Formula, Symmetry, System, Functional, "Shortest Er–Sb separation, defect charge 0 [Å]", "Er displacement from the ideal lattice site, charge state 0 [Å]"
zinc-blende InSb, F-43m, Er on In's site, hybrid DFT (HSE06), 2.94, 0.16